Computed values

Crystal, Symmetry, Case, Theory, Remark, Result
zinc-blende InP, F-43m, "O_{P}–Be_{In}, charge 0, C3v symmetry, local vibrational mode: the 6th highest of 8, in a phonon gap", r2SCAN, "its lab check passed, but had no case like this", change in harmonic vibrational frequency upon ¹⁸O labeling of the ¹⁶O atom of the defect -0.5 cm-1
α-GaN, -, "Fe_{Ga}–B_{Ga}, charge 0, C1 symmetry, local vibrational mode: the 3rd highest of 7", r2SCAN, may lie within the host's longitudinal optical band, isotopic shift Δν in the harmonic approximation (¹⁰B relative to ¹¹B at the B atom of the defect) 13.8 cm-1
CuAu-I ordered InGaAs2, -, "H_{i}–Si_{In}, In and Ga in alternate (001) planes (the real alloy is mostly random), charge 0, Cs symmetry, local vibrational mode: the 4th highest of 5", r2SCAN, -, change in harmonic wavenumber when the defect's silicon-28 atom is replaced by silicon-30 -10.4 cm-1
HfO2, Pca21, "Si_{Hf}–Si_{Hf}, charge -2, C1 symmetry, local vibrational mode: the 4th highest of 7", r2SCAN, "its lab check passed, but had no case like this", isotopic shift of the harmonic frequency on replacing both ²⁸Si atoms of the defect with ³⁰Si -8.2 cm-1
cubic GaAs, -, "Si_{Ga}–As_{Ga}, charge +1, Cs symmetry, local vibrational mode: the 3rd highest of 3", r2SCAN, the cell may be too small, change in harmonic wavenumber when the defect's silicon-28 atom is replaced by silicon-30 -10.0 cm-1
BN, F-43m, "H_{i}–Si_{B}, charge 0, C3v symmetry, local vibrational mode: the 2nd highest of 2, 2-fold degenerate", r2SCAN, -, Δω_harm (H→D at the defect) -475.8 cm-1; ratio of harmonic wavenumbers before and after replacing the H atom in the defect with deuterium 1.348
4H-SiC, P63mc, "Si_{C}–P_{C}, 4H polytype, charge +1, Cs symmetry, local vibrational mode: the 2nd highest of 3, in a phonon gap", r2SCAN, "its lab check passed, but had no case like this", change in harmonic wavenumber when the defect's silicon-28 atom is replaced by silicon-30 -10.2 cm-1
argutite (GeO2), -, "H_{i}–Al_{Ge}, charge 0, C1 symmetry, local vibrational mode: the 3rd highest of 4, a bend or wag of H across its bond to O", r2SCAN, may lie within the host's longitudinal optical band, harmonic wavenumber shift Δν for ¹⁸O-for-¹⁶O substitution at one oxygen atom 0.98 Å from the defect's hydrogen -4.5 cm-1
diamond-cubic Ge, Fd-3m, "C on Ge's site next to Ga on Ge's site, at the measured lattice, charge -1, C3v symmetry, local vibrational mode: the 2nd highest of 2", r2SCAN, -, harmonic isotopic shift Δν relative to ¹²C on ¹³C labeling of the defect's C atom -19.3 cm-1
cubic AlAs, -, "H_{i}–C_{As}, charge -2, C2v symmetry, local vibrational mode: the highest of 14, an asymmetric Al-H-Al stretch", r2SCAN, -, Δω_harm (H→D at the defect) -371.9 cm-1; ratio of harmonic wavenumbers before and after replacing the H atom in the defect with deuterium 1.407
cubic Sc2O3, -, "V_{Sc}–N_{O}, charge +1, C1 symmetry, local vibrational mode: the 2nd highest of 2, an asymmetric O-N-O stretch", r2SCAN, "its lab check passed, but had no case like this", harmonic ¹⁴N → ¹⁵N isotope shift for the defect N atom -15.7 cm-1
bixbyite In2O3, Ia-3, "O_{i}–O_{i}, charge -2, C1 symmetry, local vibrational mode: the highest of 5, mainly a stretch of O-O", r2SCAN, "its lab check passed, but had no case like this", ¹⁶O → ¹⁸O isotope shift of the harmonic frequency (both defect O atoms substituted) -24.9 cm-1; isotopic shift in harmonic frequency on substituting ¹⁸O for ¹⁶O at a site 1.50 Å from the defect's O -24.8 cm-1
hexagonal La2O3, P-3m1, "N on O's site next to Sr on La's site, charge +3, at a 4-fold site of O, C1 but nearly Cs symmetry, local vibrational mode: the 3rd highest of 3, mostly of atoms other than the defect's N", r2SCAN, "its lab check passed, but had no case like this", harmonic ¹⁴N → ¹⁵N isotope shift for the defect N atom -2.0 cm-1
periclase (MgO), -, "B_{Mg}, charge 0, C3v symmetry, local vibrational mode: the highest of 2", r2SCAN, "its lab check passed, but had no case like this", isotopic shift Δν in the harmonic approximation (¹⁰B relative to ¹¹B at the B atom of the defect) 26.0 cm-1
2H-WS2, P63/mmc, "N on S's site next to Nb on W's site, 2H polytype, at the measured lattice, charge 0, Cs symmetry, local vibrational mode: the 4th highest of 5, mostly of atoms other than the defect's N, in a phonon gap", r2SCAN, "its lab check passed, but had no case like this", harmonic ¹⁴N → ¹⁵N isotope shift for the defect N atom -0.2 cm-1
β-Ga2O3, C2/m, "N on O's site next to Si on Ga's site, charge 0, at a 4-fold site of O and a 4-fold site of Ga, Cs symmetry, local vibrational mode: the 2nd highest of 4", r2SCAN, "its lab check passed, but had no case like this; may lie within the host's longitudinal optical band", change in harmonic wavenumber when the defect's silicon-28 atom is replaced by silicon-30 -10.0 cm-1
diamond cubic Si, -, "Mn_{i}–B_{Si}, charge 0, Cs but nearly C3v symmetry, local vibrational mode: the 2nd highest of 3", r2SCAN, "less sure, as it changed much in a smaller cell", isotopic shift Δν in the harmonic approximation (¹⁰B relative to ¹¹B at the B atom of the defect) 17.5 cm-1; harmonic frequency shift on substituting ³⁰Si for ²⁸Si at a neighboring site 2.13 Å from the defect B atom -2.4 cm-1
ZrSiO4, I41/amd, "H_{i}–Al_{Si}, charge 0, C1 symmetry, local vibrational mode: the 3rd highest of 4, a bend or wag of H across its bond to O, in a phonon gap", r2SCAN, "its lab check passed, but had no case like this", harmonic wavenumber shift Δν for ¹⁸O-for-¹⁶O substitution at one oxygen atom 0.98 Å from the defect's hydrogen -4.8 cm-1
α-Al2O3, -, "Cl_{O}–C_{Al}, charge +1, C1 symmetry, local vibrational mode: the 2nd highest of 3", r2SCAN, "its lab check passed, but had no case like this", harmonic isotopic shift Δν relative to ¹²C on ¹³C labeling of the defect's C atom -24.7 cm-1
zinc-blende GaP, F-43m, "Si on Ga's site next to Te on P's site, charge 0, C3v symmetry, local vibrational mode: the 3rd highest of 3, mostly of atoms other than the defect's Si, in a phonon gap", r2SCAN, "its lab check passed, but had no case like this", change in harmonic wavenumber when the defect's silicon-28 atom is replaced by silicon-30 -0.5 cm-1
C, Fd-3m, "H_{i}–S_{C}, charge -1, Cs symmetry, local vibrational mode: the 2nd highest of 3, a bend or wag of H across its bond to S", r2SCAN, -, Δω_harm (H→D at the defect) -531.9 cm-1; ratio of harmonic wavenumbers before and after replacing the H atom in the defect with deuterium 1.361
2H-WSe2, -, "Ta_{W}–O_{Se}, 2H polytype, at the measured lattice, charge -1, Cs symmetry, local vibrational mode: the highest of 4", r2SCAN, -, change in harmonic vibrational frequency upon ¹⁸O labeling of the ¹⁶O atom of the defect -28.0 cm-1
wurtzite ZnO, P63mc, "Al on Zn's site next to Mg on Zn's site, charge +1, Cs symmetry, local vibrational mode: the 5th highest of 9, in a phonon gap", r2SCAN, "its lab check passed, but had no case like this", ²⁴Mg → ²⁶Mg isotope shift of the harmonic frequency (defect Mg atom substituted) -2.8 cm-1; harmonic wavenumber shift Δν for ¹⁸O-for-¹⁶O substitution at one oxygen atom 1.79 Å from the defect's aluminum -4.2 cm-1
HfZrO4, Pc, "W_{Hf}–Si_{Hf}, polar orthorhombic phase, Hf and Zr in alternate (001) planes, charge +2, C1 symmetry, local vibrational mode: the 3rd highest of 3 found about its light atoms", r2SCAN, "its lab check passed, but had no case like this; may lie within the host's longitudinal optical band", change in harmonic wavenumber when the defect's silicon-28 atom is replaced by silicon-30 -9.4 cm-1